DFT results

## BOC(CH$_{3}$)(CHC(CH$_{3}$)(O)) on Ir(111)
rev-vdW-DF2 results
remark: some starts fell apart, so it may be short-lived
d(B_ads–Ir_surf), shortest: 2.08 angstrom
d(C_ads–Ir_surf), shortest: 2.12 angstrom
d(O_ads–Ir_surf), shortest: 2.11 angstrom
adsorbate B–O bond length: 1.38 angstrom
maximum O-C bond length within the adsorbate: 1.48 angstrom
max. C-C bond length (adsorbate): 1.55 angstrom